Calculated properties

crystal; system; theory; remark; formation energy in the +4 charge state with the Fermi level at the valence band maximum [eV]; formation energy in the +3 charge state with the Fermi level at the valence band maximum [eV]
α-Si₃N₄; Sr atom occupying a Si lattice site, 6c site, 4 N neighbors, mean distance 1.74 Å, chemical potentials giving the lowest formation energy: Δμ(Sr) = -2.25 eV, Δμ(Si) = -1.6 eV (elemental references); r2SCAN with HSE06 band edges; "not converged with the cell's size; an unsure finite-size correction; not checked against measurements"; 4.39; 3.97